First-principles data

PET-OMat-S (machine-learned potential) run on Ni2EuKAs2 in P-3m1 finished: cell volume per atom = 22.2 A^3/atom
PBE run on ZnCdO2 in P3m1, -0.75% biaxial strain in the (0001) plane finished: cell volume per atom = 14.4 A^3/atom
r²SCAN run on InZnEu6 in P-6m2 (remark: doubtful: it includes the strain energy of another functional's geometry) finished: ΔEf = -0.20 eV per atom
PBE run on BNbSi2 in R3m, at 8 GPa finished: N(E) within ~0.2 eV of EF = 0.422 states/eV per atom, mean Fermi speed = 5.217 10⁵ m/s
GW (G0W0 from PBEsol) run on TiSiC2 in P3m1 finished: theoretical minimum direct energy gap = 1.844 eV
r²SCAN run on Hf2GeO6 in Immm finished: theoretical minimum direct energy gap = 1.628 eV
vdW-DF-cx run on MoWO6 in P4/n (remark: doubtful) finished: electron effective mass = 0.24 m₀
PBEsol run on CoMoSi4 in Cmmm finished: N(E) within ~0.2 eV of EF = 0.607 states/eV per atom, spin polarization around the Fermi energy = 5.37 %, isotropic shear modulus μ (Hill approximation) = 80.10 GPa, Young's modulus (Voigt–Reuss–Hill average) = 210.8 GPa, maximum atom-resolved spin moment = 0.472 μB
PBEsol run on ZnBeS2 in P3m1 finished: softest optical mode frequency at q = 0 (negative if unstable) = 107.4 cm^-1, orientationally averaged electronic relative permittivity εr,∞ = 5.693, n_avg (long-wavelength limit, mean over directions) = 2.386
PBEsol run on alpha-tungstic oxide in P4/nmm (remark: doubtful) finished: hole effective mass (harmonic mean over directions) = 1.651 m₀
HSE06@PBE run on Bi2LiKO6 in R32, -3% uniaxial strain along [1-100], other dimensions held finished: theoretical electronic band gap = 0.93 eV
r²SCAN run on Mo2SSe3, sheet finished: softest optical mode frequency at q = 0 (negative if unstable) = 116.7 cm^-1
LDA run on ZrTiSe2S2 in P3m1 finished: N(E) within ~0.4 eV of EF = 0.248 states/eV per atom
MS2 run on molybdenum in Im-3m finished: N(E) within ~0.2 eV of EF = 0.588 states/eV per atom, mean Fermi speed = 8.179 10⁵ m/s
GW (G0W0 from PBE) run on zinc-blende gallium(III) nitride, -1.2% biaxial strain in the (001) plane finished: theoretical minimum direct energy gap = 2.981 eV; vs measured: unstrained GaN (zinc blende, F-43m): band gap 3.28 eV (direct)
PBEsol run on Sc2InAl2N5 in C2/m, -1% biaxial strain in the (010) plane finished: longest Sc–neighbour distance in the first coordination sphere = 2.321 Å, (010) out-of-plane strain = 0.489 %